Simulation summary

silicon monosulfide (SiS) in Imma
functional: HSE06+D3
a-axis lattice constant: 3.298 angstrom
lattice parameter b: 3.932 angstrom
lattice parameter c: 14.98 angstrom
ρ: 2.057 g/cm3
mean distance to the closest neighbouring atom: 2.143 angstrom
average nearest-neighbor distance around Si (CN = 4): 2.254 angstrom
observed: SiS (phase not stated): density = 1.853 g/cm³ (288 K)

Mn<sub>4</sub>AlSnC<sub>2</sub> in P-6m2
functional: DFT-PBEsol
remark: not the ground state
atomic volume: 11 Å³/atom

Nb<sub>3</sub>Au<sub>2</sub> in I4/mmm, gold-site gallium, 1 in 10
functional: optB88-vdW
remark: doubtful: it includes the strain energy of another functional's geometry
substitution energy: 0.1 eV

Ca<sub>2</sub>Y<sub>3</sub>S<sub>6</sub> in C2/m, neutral xenon at an interstitial site, 33-atom cell
functional: DFT-HSE06
D(E) averaged from about 0.4 eV below to about 0.4 eV above E<sub>F</sub>: 0.205 states/eV per atom

tantalum (Ta) in Im-3m, nickel substitutional, 1 in 32
functional: DFT (LDA)
remark: doubtful
D(E) averaged from about 0.4 eV below to about 0.4 eV above E<sub>F</sub>: 1.226 states/eV per atom

ZnIn<sub>2</sub>VO<sub>6</sub> in P1, neutral indium monovacancy (site 1 of 2), 30-atom cell
functional: DFT-r2SCAN
total spin magnetic moment of the cell: 0.000 μ_B
max. atomic spin moment m<sub>s</sub>: 0.000 μ_B

BaPtAl<sub>2</sub> in R3m, (11-20) facet, 4.4 Å film
functional: DFT-PBEsol
surface formation energy: 1.0 J/m2

Ni2Cu3Al4In in Cm
functional: HISS
remark: doubtful: it includes the strain energy of another functional's geometry
mixing enthalpy with respect to Cm Ni<sub>2</sub>Cu<sub>3</sub>Al<sub>5</sub> and Cm Ni<sub>2</sub>Cu<sub>3</sub>In<sub>5</sub>: 54.48 meV per atom